At the LAK with a full core hole on r2SCAN geometries level, an O atom (of a hydroxyl; neighbours Zn at 2.00 Å (which has 5 O), Zn at 2.05 Å (4 O), In at 2.21 Å (5 O); H at 1.001 Å; 1.0 Å from the defect) at interstitial H (charge +1; as a hydroxyl; nearest metals Zn at 2.4 Å, Zn at 2.4 Å, In at 2.5 Å, Ga at 2.6 Å and Ga at 2.9 Å) in amorphous InGaZnO4 quenched at 3 K/ps (1 eV broadening, energy scale calibrated to ZnO's measured peak) (remark: such values missed their lab check; a learned potential made the glass; includes a lasting rearrangement of the glass) shows a rising-edge energy at 0.25 Mb in the O K-edge absorption spectrum of 534.01 eV, a center of mass of the O K-edge XAS spectrum between 528 and 548 eV of 539.45 eV, an O K-edge XANES peak energy (peak 1 of 2) of 538.0 eV and an O K-edge absorption peak energy (2nd of 2 peaks) of 546.8 eV.